Computed values

formula, space group, case, functional, remark, result
reaction Al(N(CH3)2)I* → AlI* + N(CH3)2* on Al/Cu-terminated η2-CuAl(001) (axes b < c < a), -, -, r2SCAN+rVV10//rev-vdW-DF2, "the same calculation in rev-vdW-DF2 missed its lab check; a lower path, on which other bonds change too, may exist", activation barrier relative to the adsorbed reactant 1.54 eV
a single Os adatom on Rh(100), -, -, transition-state theory on RPBE with r2SCAN+rVV10's prefactor, "the same calculation in r2SCAN+rVV10 missed its lab check on barriers; the prefactor is assumed, and may be tenfold off", exchange frequency per pathway with a surface atom at 25 °C 260 s⁻¹; exchange frequency per pathway with a surface atom at 100 °C 27000 s⁻¹; exchange frequency per pathway with a surface atom at 250 °C 5.2e+06 s⁻¹; exchange frequency per pathway with a surface atom at 400 °C 9.6e+07 s⁻¹
amorphous InGaZnO₄ with a low mass density of 5.24 g cm⁻³, -, "Ga atom (bonded to 5 O; 3.65 Å from the defect) at an O vacancy with one H 2.5 Å away (charge -1; as H on metal; the missing O was bonded to 2 In and 2 Zn; the metals nearest to the vacant site are In at 1.7 Å, Zn at 1.8 Å, In at 2.1 Å, Zn at 2.3 Å and Ga at 3.4 Å)", LAK on r2SCAN geometries, "such values missed their lab check; a learned potential made the glass; it may ionize in a larger cell; metals trap two of the electrons, and in HSE06 such forms are almost never as stable as charge +1", ⁷¹Ga quadrupolar coupling constant C_Q 20.5 MHz
surface reaction SiH₃CH₃* → CH₃* + SiH₃* over Si-terminated tetragonal MoSi₂(112) pre-covered by 12.1 O atoms per square nanometre, -, surface cell area 1.24 nm², rev-vdW-DF2, "this method missed its lab check on clean surfaces' barriers; the surface itself rearranges; the layer rearranges into a higher form than its reference, and a lower one may exist; the layer has a lower arrangement that the search missed; may include a further rebuilding of the surface; only an estimate, as no saddle converged", reverse reaction barrier with respect to separately adsorbed products 1.91 eV
an O vacancy holding one H in amorphous In2O3 (in cells of 150 atoms), -, "charge +1, with H bonded to In at 1.83 Å, In at 2.01 Å, and 2.69 Å from the nearest O", r2SCAN, a learned potential made the glass; this method's wavenumbers just missed their lab check, "highest hydrogen mode frequency, harmonic 1460 cm⁻¹; net charge on H by Bader partitioning -0.43 e"
interfacial diffusion of Mn at the Cu(111)/Ti(0001) coincidence interface, -, "domain matching at 4:3 surface unit cells, 30° twist, Ti carrying strains of -0.6% and -0.6%", RPBE, the same calculation in r2SCAN missed its lab check; an idealized interface, migration energy of the Mn–vacancy pair on Cu sites along [-101] 0.72 eV; migration energy of the Mn–vacancy pair on Cu sites along [1-21] 0.72 eV
a bilayer of GaSe-type GaInS2 (S-In-Ga-S from the bottom) on PtSe2 sliding from AbC AbbA to AbC BccB stacking, -, "sites lettered from the bottom, anions in capitals, strained to a common lattice", r2SCAN+rVV10, not checked against measurements, "lattice constant 3.698 angstrom; biaxial strain Δa/a0 of the PtSe₂ sheet 0.30 %; biaxial strain of the GaSe-type GaInS2 (S-In-Ga-S from the bottom) layer -0.31 %; magnitude of the electrostatic potential step across a lone GaSe-type GaInS2 layer on this lattice 0.418 V; Δ(V_vac,top − V_vac,bottom) -73.9 mV; 2D ferroelectric polarization (half the magnitude of the out-of-plane dipole change per area on switching) 0.327 pC/m"
complexation equilibrium [Ba(H₂O)₉]²⁺ + C₂H₄NO₂⁻ ⇌ [Ba(C₂H₄NO₂)(H₂O)₈]⁺ + H₂O in water, -, "ligand, in any protonation state: glycinate", PBE0-D3(BJ)/SMD//B3LYP-D4 with no outer waters, the same calculation in ωB97M-V/SMD missed its lab check; the method's mean absolute error on like measurements is 10.0 log units, log₁₀ K_bind (25 °C) 3.9
CH₂* dissociating to CH* + H* on Al/Cu-terminated θ-CuAl₂(101), -, -, r2SCAN+rVV10//rev-vdW-DF2, not checked against measurements, "energy change of the surface reaction, each species adsorbed on its own 0.26 eV"
4H-SiC, P63mc, "Al on C's site, on the quasi-cubic site of C, net spin 2 μB at charge +3 and 1 μB at charge +2", HSE06, "the spin is unsure; the same atoms are lower as another defect; from an extrapolated curve; such barriers missed their lab check, and real ones can be far lower", classical electron capture barrier at charge +3 from the configuration coordinate diagram 2.11 eV
Si on Zn's site near the interface of amorphous Al2O3 on ZnO(11-20), -, "d_int = 2.4 Å (in ZnO, from interface #1)", HSE06, one site in one model; shallow levels aren't counted, stable charge state across the ZnO band gap 2 e
"oxidation of the Si-H bond of SiH₂(SiH₃)-H by H₂O₂ in F⁻-containing aqueous solution, SiH₂(SiH₃)-H modelling Si", -, "3 extra explicit H2O, preassociated etchant at 1 mol/L, multistep oxidation", LC-ωPBE-D3(BJ)/SMD//B3LYP-D4, this method missed its lab check, "free energy of the pre-reaction complex with respect to the isolated reactants at 25 °C 24.1 kJ/mol; G_rel of the 1st TS (forming Si–F bond, 25 °C, zero at separated reactants) 58.5 kJ/mol; G(adduct intermediate) − G(separated reactants) at 25 °C 59.1 kJ/mol; ΔG(TS2) vs. separated reactants (O–H formation, Si–H and O–O scission, H transfer, 25 °C) 148.1 kJ/mol; relative free energy of the product complex (PC) at 25 °C, with the sum of the isolated reactants set to zero -392.8 kJ/mol"
amorphous HfAl2O5, -, "one H2 molecule, at one cell's bottleneck, in a ring of 3 Al, 2 Hf and 5 O atoms, centred 1.59 Å from the nearest atom of the undisturbed glass, closest contact H to O 1.93 Å", r2SCAN+rVV10, "not checked against measurements; a learned potential made the glass; bonds of the glass change; for the intact gas, which may also react with the glass", "permeation barrier (highest point on the lowest-barrier path through the glass, relative to the free gas) 1.90 eV; activation energy for diffusion, from the most stable site to the top of the easiest path through the glass 1.56 eV; zero-point energy correction to the permeation barrier 0.19 eV"
VN, P-6m2, "dissolved Li, rich limits set by the pure elements or spontaneous vacancies, ignoring other compounds", r2SCAN, not checked against measurements; this route is in doubt, "activation energy for interstitial diffusion at equilibrium under V-rich conditions, referenced to the most stable site 3.83 eV; activation energy for interstitial diffusion at equilibrium under N-rich conditions, referenced to the most stable site 6.54 eV"
wurtzite AlN with In on 8.33% of the cation sites and La on 8.33% of the cation sites, -, "stress-free, one quasi-random Al40In4La4N48 cell, lowest unconstrained path found for polarization reversal in 48 formula units", HSE06 on r2SCAN+rVV10 geometries, -, theoretical band gap (at the transition state) 3.50 eV
Pmc21 MgZnO₂ doped with 1.3×10^21 cm^-3 Si on Mg sites (6.25% substitution), -, "ordered alloy supercell, periodic charge-neutral doping, pristine r2SCAN lattice constants, SOC not included", HSE06 on r2SCAN geometries, not checked against measurements, Fermi level position above the CBM 1.625 eV
bilayer of GaSe-type Ga2SeTe (Te-Ga-Ga-Se from the bottom) on ZrSe2 midway between AbC AbbA and AbC BccB stacking, -, "stacking notation starts at the bottom, capitals mark anions, common in-plane lattice imposed on the layers", r2SCAN+rVV10, "not checked against measurements; rough, as the gap is nearly or fully closed", "energy relative to AbC AbbA stacking 20.95 meV per unit cell; vertical separation between the closest atomic planes of neighboring layers 3.457 angstrom; out-of-plane potential difference (top minus bottom, in vacuum) -219.3 mV"
intermediate of the gas-phase ligand exchange Pt(acac)2 + Al(CH3)2Cl → Pt(acac)Cl + Al(acac)(CH3)2, -, "singlet, with both the old and the new bonds; acac: acetylacetonate", ωB97X-D3(BJ), -, Al–O distance (bond formed in the reaction) 1.83 angstrom; Mayer bond index of the Al-O bond that the reaction creates 0.74
Be at the bcc Mo Σ9 (114)[1-10] symmetric tilt GB, -, 1 solute atom per 0.84 nm², r2SCAN, only its sign was checked against measurements, "effect of solute on work of separation, per solute atom, Rice-Wang (positive = cohesion-enhancing, negative = embrittling), without solute rearrangement to other surface sites -0.24 eV; W_sep(segregated) − W_sep(clean), as-cleaved solute position -0.05 J m⁻²"
the aqueous equilibrium [B(H3SiO4)(OH)2] + H2O ⇌ [B(H3SiO4)(OH)3]⁻ + H⁺, -, "ligand, in any protonation state: silicate", ωB97M-V/SMD//B3LYP-D4 with 12 explicit outer waters, this method missed its lab check; the method's mean absolute error on like measurements is 1.6 log units, pKa (25 °C) 6.6; standard reaction free energy ΔG° at 25 °C 37.6 kJ/mol
"bare, unpassivated (100) MgO", -, "surface Mg atom (bonded to 5 O, and to O of the adsorbate; level with the adsorbate-free surface's top heavy atom; one of 3 alike) beside intact adsorbed Mo(CO)6, adsorbate coverage of 0.71 per nm²", PBEsol ΔSCF on r2SCAN+rVV10 geometries, "its lab check passed, but had no case like this; a bond of the surface opens", ΔEB(Mg 2p3/2) relative to the substrate line 0.66 eV
diamond cubic Si, Fd-3m, "As on Si's site next to Se on Si's site, in its lowest form at each charge", HSE06, -, "relaxation volume of the defect with charge 0 7.4 Å^3; slope of the defect formation energy versus biaxial strain in the (001) plane (tensile positive) for charge state 0 -57 meV/%; rate of change of the formation energy with uniaxial-stress tensile strain along [110], q = 0, lowest value over orientations -60 meV/%; strain derivative of the defect formation energy for uniaxial stress along [110] (tensile strain positive), charge state 0, maximum over defect orientations 6 meV/%"
amorphous Ga-Zn oxide (Ga:Zn = 5:1), -, "O atom (neighbours Ga at 1.88 Å (which has 5 O), Ga at 1.88 Å (4 O), Ga at 1.97 Å (5 O)), defect-free, quenched sample 1, 1 eV broadening, energy scale calibrated to ZnO's measured peak", r2SCAN with half a core hole, not checked against measurements; a learned potential made the glass, oxygen K-edge photoabsorption cross section at peak 1 of 3 1.42 Mb; O K-edge absorption cross section at the 2nd of 3 peaks 1.26 Mb; absolute height of the 3rd of 3 oxygen K-edge absorption peaks 0.67 Mb
Pca2₁ Hf₀.₅Zr₀.₅O₂ with Ga on 6.25% and P on 6.25% of the cation sites, -, "relaxed lattice parameters and positions (zero stress), one Hf₁₄Zr₁₄Ga₂P₂O₆₄ SQS, no configurational averaging", r2SCAN+rVV10, -, average effective coordination number of Ga 4.6; mean bond length at Ga sites 1.931 angstrom; average effective coordination number of Hf 6.4; mean bond length at Hf sites 2.117 angstrom; average effective coordination number of Zr 6.4; mean bond length at Zr sites 2.133 angstrom